Simulation summary

Crystal	Case	Functional	Remark	C_Q(¹⁷O) [MHz]
amorphous InGaZnO4 of low density (5.53 g/cm³)	O atom (bonded to 1 In, 1 Ga and 1 Zn; 2.96 Å from the defect) at interstitial H (charge -1; as H on metal; nearest metals Zn at 1.7 Å, In at 1.9 Å, Ga at 3.1 Å, Ga at 3.4 Å and Zn at 3.4 Å)	HSE06 on r2SCAN geometries	such values missed their lab check; a learned potential made the glass; usually not the lowest form at this charge	5.51